Simulation summary

C19H15ClN4O [Cc] by r2SCAN+rVV10 shifted to the HSE06 gap → refractive index at 589 nm at 30° to the c axis 1.79, index of refraction along b at a wavelength of 589 nm 1.99, refractive index n at 42° from [100] (λ = 589 nm) 2.05
ordered Rb$_{0.5}$Na$_{0.5}$AgBr$_{2}$ [I222] by r2SCAN+rVV10 shifted to the HSE06 gap → RI at 589 nm (along a) 1.98, index of refraction along b at a wavelength of 589 nm 1.96, index of refraction for c-polarized light (589 nm) 1.85
C$_{12}$H$_{11}$NO$_{3}$S$_{2}$ [P-1] by r2SCAN+rVV10 shifted to the HSE06 gap → refractive index at 589 nm at 52° to the c axis 1.79, refractive index n at 32° from [100] (λ = 589 nm) 2.73, refractive index for 589 nm light polarised at an angle of 37° to the b-axis 2.93
K$_{2}$SrPuO$_{4}$ [P2/m] by r2SCAN shifted to the HSE06 gap → refractive index at 589 nm at 41° to the c axis 1.76, index of refraction along b at a wavelength of 589 nm 1.87, refractive index n at 22° from [100] (λ = 589 nm) 1.91
Na2PtF6 [P42/mnm] by r2SCAN shifted to the HSE06 gap → ordinary refractive index at 589 nm 1.53, index of refraction for c-polarized light (589 nm) 1.57 [measured: Na2PtF6 (P321): refractive index 1.448 (single crystal, least principal value), refractive index 1.469 (single crystal, middle principal value)]
MnAlW$_{2}$O$_{8}$ [Pc] by r2SCAN+U shifted to the HSE06 gap → index of refraction along b at a wavelength of 589 nm 2.46, refractive index n at 51° from [100] (λ = 589 nm) 2.53, refractive index at 589 nm at 23° to the c axis 2.70
BaBi2S4 [Cmcm] by r2SCAN shifted to the HSE06 gap + SOC → RI at 589 nm (along a) 4.21, index of refraction along b at a wavelength of 589 nm 4.01, index of refraction for c-polarized light (589 nm) 3.92
C$_{9}$H$_{17}$NO$_{3}$ [P2$_{1}$] by r2SCAN+rVV10 shifted to the HSE06 gap → refractive index at 589 nm at 7° to the c axis 1.57, index of refraction along b at a wavelength of 589 nm 1.58, refractive index (589 nm, nearly ⊥ bc plane) 1.61
Ag$_{4}$TeSe$_{2}$ [P1] by r2SCAN shifted to the HSE06 gap → refractive index for 589 nm light polarised at an angle of 33° to the b-axis 4.01, refractive index (589 nm, nearly ⊥ ab plane) 3.52, refractive index n at 41° from [100] (λ = 589 nm) 3.61
Rb$_{2}$YBiO$_{4}$ [P2/m] by r2SCAN shifted to the HSE06 gap → n(589 nm, E ⊥ ab) 2.04, index of refraction along b at a wavelength of 589 nm 2.15, RI at 589 nm (along a) 2.18
KLi$_{2}$LaBr$_{6}$ [R3] by r2SCAN+rVV10 shifted to the HSE06 gap → ordinary refractive index at 589 nm 1.81, index of refraction for c-polarized light (589 nm) 1.79
Cs$_{3}$Ca$_{2}$At$_{2}$Br$_{5}$ [I4/mmm] by r2SCAN shifted to the HSE06 gap + SOC → ordinary refractive index at 589 nm 1.85, index of refraction for c-polarized light (589 nm) 1.89
Na$_{2}$CdF$_{4}$ [Pbam] by r2SCAN shifted to the HSE06 gap → RI at 589 nm (along a) 1.43, index of refraction along b at a wavelength of 589 nm 1.44, index of refraction for c-polarized light (589 nm) 1.45
Sr$_{2}$PtIrO$_{6}$ [C2/m] by r2SCAN shifted to the HSE06 gap → refractive index at 589 nm at 10° to the c axis 2.19, index of refraction along b at a wavelength of 589 nm 2.46, refractive index (589 nm, nearly ⊥ bc plane) 2.64
NdPO4 [P6222] by r2SCAN shifted to the HSE06 gap → ordinary refractive index at 589 nm 1.64, index of refraction for c-polarized light (589 nm) 1.71 [measured: NdPO4 (monazite, P21/c): refractive index 1.793 (at 589 nm, least principal value, natural mineral), refractive index 1.86 (at 589 nm, greatest principal value, natural mineral)]
ordered CaZr$_{0.25}$Ti$_{0.75}$SiO$_{5}$ [P-1] by r2SCAN shifted to the HSE06 gap → refractive index n at 25° from [100] (λ = 589 nm) 1.89, refractive index at 589 nm at 14° to the c axis 1.91, refractive index for 589 nm light polarised at an angle of 7° to the b-axis 2.05
C$_{15}$H$_{16}$N$_{2}$S [P-1] by r2SCAN+rVV10 shifted to the HSE06 gap → refractive index for 589 nm light polarised at an angle of 38° to the b-axis 1.65, refractive index n at 24° from [100] (λ = 589 nm) 1.93, refractive index at 589 nm at 20° to the c axis 2.00
SrSc$_{2}$S$_{4}$ [Pnma] by r2SCAN shifted to the HSE06 gap → RI at 589 nm (along a) 2.62, index of refraction along b at a wavelength of 589 nm 2.72, index of refraction for c-polarized light (589 nm) 2.69
Rb$_{2}$LiNd(BO$_{3}$)$_{2}$ [Pbcm] by r2SCAN shifted to the HSE06 gap → RI at 589 nm (along a) 1.69, index of refraction along b at a wavelength of 589 nm 1.67, index of refraction for c-polarized light (589 nm) 1.67
CuMn$_{5}$(PO$_{4}$)$_{4}$ [P2$_{1}$] by r2SCAN+U shifted to the HSE06 gap → index of refraction along b at a wavelength of 589 nm 1.76, refractive index at 589 nm at 40° to the c axis 1.85, refractive index n at 31° from [100] (λ = 589 nm) 1.92
Li$_{4}$Ni$_{3}$Mn(PO$_{4}$)$_{4}$ [Pm] by r2SCAN+U shifted to the HSE06 gap → index of refraction along b at a wavelength of 589 nm 1.71, refractive index at 589 nm at 35° to the c axis 1.72, refractive index n at 35° from [100] (λ = 589 nm) 1.73
C$_{14}$H$_{8}$S$_{4}$ [Cc] by r2SCAN+rVV10 shifted to the HSE06 gap → n(589 nm, E ⊥ ab) 1.74, index of refraction along b at a wavelength of 589 nm 2.05, RI at 589 nm (along a) 2.54
Ca$_{2}$BeGe$_{2}$O$_{7}$ [P-42$_{1}$m] by r2SCAN shifted to the HSE06 gap → ordinary refractive index at 589 nm 1.74, index of refraction for c-polarized light (589 nm) 1.78
LaP$_{2}$ [Cc] by r2SCAN shifted to the HSE06 gap → index of refraction along b at a wavelength of 589 nm 4.42, refractive index n at 29° from [100] (λ = 589 nm) 4.49, refractive index at 589 nm at 16° to the c axis 4.74
Na$_{2}$LaBiS$_{4}$ [P2/m] by r2SCAN+rVV10 shifted to the HSE06 gap → refractive index (589 nm, nearly ⊥ bc plane) 2.60, refractive index at 589 nm at 4° to the c axis 2.80, index of refraction along b at a wavelength of 589 nm 2.85
Pb$_{2}$SnCl$_{8}$ [C2/m] by r2SCAN+rVV10 shifted to the HSE06 gap → refractive index at 589 nm at 33° to the c axis 2.08, index of refraction along b at a wavelength of 589 nm 2.09, refractive index n at 14° from [100] (λ = 589 nm) 2.14
SrCa$_{2}$VF$_{8}$ [P2/m] by r2SCAN+U shifted to the HSE06 gap → refractive index n at 43° from [100] (λ = 589 nm) 1.50, refractive index at 589 nm at 47° to the c axis 1.51, index of refraction along b at a wavelength of 589 nm 1.51
double perovskite lead manganese tungstate [Pnma, orthorhombic] by r2SCAN+U shifted to the HSE06 gap → RI at 589 nm (along a) 2.44, index of refraction along b at a wavelength of 589 nm 2.53, index of refraction for c-polarized light (589 nm) 2.43
Li$_{3}$NiIn$_{2}$O$_{6}$ [C2/m] by r2SCAN+U shifted to the HSE06 gap → refractive index at 589 nm at 42° to the c axis 2.19, index of refraction along b at a wavelength of 589 nm 2.25, refractive index n at 24° from [100] (λ = 589 nm) 2.33
C₁₃H₉CoNO₅ [No. 74] by r2SCAN+rVV10 shifted to the HSE06 gap → RI at 589 nm (along a) 1.75, index of refraction along b at a wavelength of 589 nm 1.87, index of refraction for c-polarized light (589 nm) 1.75
Na$_{3}$PbIn$_{3}$Br$_{8}$ [R-3m] by r2SCAN shifted to the HSE06 gap + SOC → ordinary refractive index at 589 nm 2.15, index of refraction for c-polarized light (589 nm) 2.19
Li4NiPdO6 [C2] by r2SCAN+U shifted to the HSE06 gap → n(589 nm, E ⊥ ab) 2.52, index of refraction along b at a wavelength of 589 nm 2.76, RI at 589 nm (along a) 2.78